| Compound | Case | Method | Result |
|---|---|---|---|
| low-cristobalite SiO2(101) with 4.9 single silanol groups per square nanometre | reaction O-SiPh(OMe)2* + H2O → O-SiPh(OH)(OMe)* + MeOH (co-reactant's ligand exchange; following O-H* + SiPh(OMe)3 → O-SiPh(OMe)2* + MeOH; the grafted Si is bonded to one O of the surface), surface supercell of 1.63 nm² | r2SCAN+rVV10 | zero-point correction to the activation barrier (from the adsorbed state) -0.09 eV; zero-point correction to the transition-state energy (relative to the separated reactants) 0.03 eV; zero-point correction to the adsorption energy before reaction 0.11 eV; zero-point correction to the reaction energy (from the separated reactants to the separated products) 0.06 eV |
| otherwise Cl-terminated Si(001)-(2×1) | reaction PH2C(CH3)3(g) → PHC(CH3)3* + H* (dissociative adsorption) at the two atoms of one dimer (bare Si and bare Si), surface supercell of 2.36 nm² | r2SCAN+rVV10 | zero-point correction to the activation barrier (from the adsorbed state) -0.10 eV; zero-point correction to the transition-state energy (relative to the separated reactants) -0.06 eV; zero-point correction to the adsorption energy before reaction 0.05 eV; zero-point correction to the reaction energy (from the separated reactants to the product) 0.01 eV |